First-principles data

interstitial H in amorphous In-Ga-Zn oxide (In:Ga:Zn = 2:2:1) (charge +1, as a hydroxyl whose O is bonded to Ga at 1.86 Å, In at 2.31 Å, Zn at 2.39 Å, with the next O 2.05 Å from H) was studied in r2SCAN meta-GGA (remark: a learned potential made the glass; this method's wavenumbers just missed their lab check), where its harmonic O-H stretch wavenumber equals 3610 cm-1, its O-H bond length equals 0.973 Å and its Bader charge of H equals 0.60 e.

H_i defect in amorphous In-Ga-Zn oxide, cation ratio In:Ga:Zn = 2:1:1 (hydroxyl O bridging Ga at 1.99 Å, In at 2.17 Å and Zn at 2.20 Å, 1.77 Å between H and the next-closest O, defect in the +1 state) was studied in r2SCAN meta-GGA (remark: a learned potential made the glass; this method's wavenumbers just missed their lab check), where its harmonic O-H stretch wavenumber equals 3338 cm-1, its O-H bond length equals 0.984 Å and its Bader charge of H equals 0.62 e.

H_i defect in amorphous In-Sn-Zn oxide, cation ratio In:Sn:Zn = 3:1:2 (q = -1, O–H group with O–In = 2.15, 2.16, 2.54 Å and H···O = 1.92 Å to the next O) was studied in r2SCAN meta-GGA (remark: a learned potential made the glass; this method's wavenumbers just missed their lab check), where its harmonic O-H stretch wavenumber equals 3354 cm-1, its O-H bond length equals 0.984 Å and its Bader charge of H equals 0.61 e.

H_i defect in amorphous In-Ga-Zn oxide, cation ratio In:Ga:Zn = 2:1:3 (q = +1, O–H group with O–Zn = 2.01, 2.01, 2.02 Å and H···O = 2.03 Å to the next O) was studied in r2SCAN meta-GGA (remark: a learned potential made the glass; this method's wavenumbers just missed their lab check), where its harmonic O-H stretch wavenumber equals 3625 cm-1, its O-H bond length equals 0.971 Å and its Bader charge of H equals 0.58 e.

Within r2SCAN meta-GGA, H_i defect in amorphous In-Zn oxide, cation ratio In:Zn = 2:1 (charge state +1, H forms a hydroxyl on an O with two In neighbours (2.10, 2.16 Å), nearest other O 1.82 Å from H) (remark: a learned potential made the glass; this method's wavenumbers just missed their lab check) is found to have a harmonic O-H stretch wavenumber of 3361 cm-1, a O-H bond length of 0.984 Å and a Bader charge of H of 0.62 e.

interstitial hydrogen in amorphous InGaZnO4 (charge: -1, geometry: hydroxyl, O–Ga: 2.01 Å, O–In: 2.18 Å, H to next O: 1.73 Å) was studied in r2SCAN meta-GGA (remark: a learned potential made the glass; this method's wavenumbers just missed their lab check), where its harmonic O-H stretch wavenumber equals 3291 cm-1, its O-H bond length equals 0.986 Å and its Bader charge of H equals 0.60 e.

H_i defect in amorphous In-Ga-Zn oxide, cation ratio In:Ga:Zn = 1:2:1 (charge state +1, H forms a hydroxyl on an O with two Ga neighbours (1.93, 1.93 Å), nearest other O 2.2 Å from H) was studied in r2SCAN meta-GGA (remark: a learned potential made the glass; this method's wavenumbers just missed their lab check), where its harmonic O-H stretch wavenumber equals 3656 cm-1, its O-H bond length equals 0.970 Å and its Bader charge of H equals 0.61 e.

H_i defect in amorphous Ga-Zn oxide, cation ratio Ga:Zn = 1:2 (charge +1, H bonded to an O whose neighbours are Ga at 1.85 Å, Zn at 2.00 Å, Zn at 2.32 Å, next O at 1.6 Å from the H) was studied in r2SCAN meta-GGA (remark: a learned potential made the glass; this method's wavenumbers just missed their lab check), where its harmonic O-H stretch wavenumber equals 2992 cm-1, its O-H bond length equals 1.002 Å and its Bader charge of H equals 0.64 e.

interstitial H in amorphous Ga2O3 (charge +1, as a hydroxyl whose O is bonded to Ga at 1.88 Å, Ga at 1.94 Å, with the next O 2.17 Å from H) was studied in r2SCAN meta-GGA (remark: a learned potential made the glass; this method's wavenumbers just missed their lab check), where its harmonic O-H stretch wavenumber equals 3551 cm-1, its O-H bond length equals 0.976 Å and its Bader charge of H equals 0.63 e.

H_i defect in amorphous In-Ga-Zn oxide, cation ratio In:Ga:Zn = 1:1:2 (q = -1, O–H configuration, O bonds to Zn/Ga/Zn of 2.04/2.10/2.15 Å, second-shortest H–O distance 1.82 Å) was studied in r2SCAN meta-GGA (remark: a learned potential made the glass; this method's wavenumbers just missed their lab check), where its harmonic O-H stretch wavenumber equals 3526 cm-1, its O-H bond length equals 0.973 Å and its Bader charge of H equals 0.59 e.

H_i defect in amorphous In-Ga-Zn oxide, cation ratio In:Ga:Zn = 3:1:2 (charge state +1, H forms a hydroxyl on an O with two In neighbours (2.12, 2.14 Å), nearest other O 1.8 Å from H) was studied in r2SCAN meta-GGA (remark: a learned potential made the glass; this method's wavenumbers just missed their lab check), where its harmonic O-H stretch wavenumber equals 3387 cm-1, its O-H bond length equals 0.981 Å and its Bader charge of H equals 0.61 e.

H_i defect in amorphous In-Ga-Sn oxide, cation ratio In:Ga:Sn = 4:1:1 (q = -1, O–H group with O–In = 2.16, 2.18, 2.22 Å and H···O = 2.09 Å to the next O) was studied in r2SCAN meta-GGA (remark: a learned potential made the glass; this method's wavenumbers just missed their lab check), where its harmonic O-H stretch wavenumber equals 3625 cm-1, its O-H bond length equals 0.971 Å and its Bader charge of H equals 0.58 e.

interstitial H in amorphous Ga-Zn oxide (Ga:Zn = 5:1) (charge +1, as a hydroxyl whose O is bonded to Ga at 1.84 Å, Ga at 1.95 Å, with the next O 1.92 Å from H) was studied in r2SCAN meta-GGA (remark: a learned potential made the glass; this method's wavenumbers just missed their lab check), where its harmonic O-H stretch wavenumber equals 3517 cm-1, its O-H bond length equals 0.977 Å and its Bader charge of H equals 0.62 e.

Within r2SCAN meta-GGA, H_i defect in amorphous In-Ga-Zn oxide, cation ratio In:Ga:Zn = 1:1:4 (q = -1, O–H group with O–Zn = 2.05, 2.12, 2.13 Å and H···O = 2.67 Å to the next O) (remark: a learned potential made the glass; this method's wavenumbers just missed their lab check) is found to have a harmonic O-H stretch wavenumber of 3733 cm-1, a O-H bond length of 0.965 Å and a Bader charge of H of 0.54 e.

H_i defect in amorphous In-Ga-Zn oxide, cation ratio In:Ga:Zn = 2:1:2 (charge: +1, geometry: hydroxyl, O–Zn: 1.94 Å, O–In: 2.06 Å, H to next O: 1.78 Å) was studied in r2SCAN meta-GGA (remark: a learned potential made the glass; this method's wavenumbers just missed their lab check), where its harmonic O-H stretch wavenumber equals 3269 cm-1, its O-H bond length equals 0.987 Å and its Bader charge of H equals 0.63 e.

Within r2SCAN meta-GGA, interstitial H in amorphous In-Ga oxide (In:Ga = 3:1) (charge -1, as a hydroxyl whose O is bonded to In at 2.05 Å, In at 2.12 Å, with the next O 1.57 Å from H) (remark: a learned potential made the glass; this method's wavenumbers just missed their lab check) is found to have a harmonic O-H stretch wavenumber of 2799 cm-1, a O-H bond length of 1.009 Å and a Bader charge of H of 0.62 e.

Within r2SCAN meta-GGA, interstitial H in amorphous In-Ga-Zn oxide (In:Ga:Zn = 1:3:6) (charge -1, as a hydroxyl whose O is bonded to Zn at 2.06 Å, Zn at 2.12 Å, Zn at 2.14 Å, with the next O 2.92 Å from H) (remark: a learned potential made the glass; this method's wavenumbers just missed their lab check) is found to have a harmonic O-H stretch wavenumber of 3725 cm-1, a O-H bond length of 0.967 Å and a Bader charge of H of 0.57 e.

interstitial H in amorphous In-Ga-Zn oxide (In:Ga:Zn = 4:1:1) (charge -1, as a hydroxyl whose O is bonded to Zn at 1.99 Å, In at 2.09 Å, with the next O 1.64 Å from H) was studied in r2SCAN meta-GGA (remark: a learned potential made the glass; this method's wavenumbers just missed their lab check), where its harmonic O-H stretch wavenumber equals 2959 cm-1, its O-H bond length equals 1.002 Å and its Bader charge of H equals 0.63 e.

interstitial H in amorphous In-W oxide (In:W = 14:1) (charge -1, as a hydroxyl whose O is bonded to In at 2.10 Å, In at 2.16 Å, with the next O 2.18 Å from H) was studied in r2SCAN meta-GGA (remark: a learned potential made the glass; this method's wavenumbers just missed their lab check), where its harmonic O-H stretch wavenumber equals 3578 cm-1, its O-H bond length equals 0.974 Å and its Bader charge of H equals 0.60 e.

Within r2SCAN meta-GGA, H_i defect in amorphous In-Ga-Zn oxide, cation ratio In:Ga:Zn = 2:3:1 (charge: -1, geometry: hydroxyl, O–Ga: 1.90 Å, O–In: 2.12 Å, H to next O: 1.64 Å) (remark: a learned potential made the glass; this method's wavenumbers just missed their lab check) is found to have a harmonic O-H stretch wavenumber of 2923 cm-1, a O-H bond length of 1.004 Å and a Bader charge of H of 0.63 e.

H_i defect in amorphous In-Ga-Zn oxide, cation ratio In:Ga:Zn = 1:4:1 (hydroxyl O bridging Ga at 1.87 Å, In at 2.24 Å and Zn at 2.49 Å, 2.01 Å between H and the next-closest O, defect in the +1 state) was studied in r2SCAN meta-GGA (remark: a learned potential made the glass; this method's wavenumbers just missed their lab check), where its harmonic O-H stretch wavenumber equals 3600 cm-1, its O-H bond length equals 0.973 Å and its Bader charge of H equals 0.61 e.

H_i defect in amorphous In-Ga-Zn oxide, cation ratio In:Ga:Zn = 5:1:6 (charge -1, H bonded to an O whose neighbours are Zn at 2.04 Å, In at 2.14 Å, In at 2.27 Å, next O at 1.56 Å from the H) was studied in r2SCAN meta-GGA (remark: a learned potential made the glass; this method's wavenumbers just missed their lab check), where its harmonic O-H stretch wavenumber equals 2669 cm-1, its O-H bond length equals 1.019 Å and its Bader charge of H equals 0.63 e.

interstitial H in amorphous In-Ga oxide (In:Ga = 2:1) (charge -1, as a hydroxyl whose O is bonded to In at 2.11 Å, In at 2.14 Å, In at 2.35 Å, with the next O 1.81 Å from H) was studied in r2SCAN meta-GGA (remark: a learned potential made the glass; this method's wavenumbers just missed their lab check), where its harmonic O-H stretch wavenumber equals 3518 cm-1, its O-H bond length equals 0.975 Å and its Bader charge of H equals 0.59 e.

H_i defect in amorphous In-Zn oxide, cation ratio In:Zn = 1:2 (charge +1, hydroxyl O bonded to In at 2.22 and 2.26 Å and Zn at 2.29 Å, next O at 1.93 Å from H) was studied in r2SCAN meta-GGA (remark: a learned potential made the glass; this method's wavenumbers just missed their lab check), where its harmonic O-H stretch wavenumber equals 3559 cm-1, its O-H bond length equals 0.973 Å and its Bader charge of H equals 0.57 e.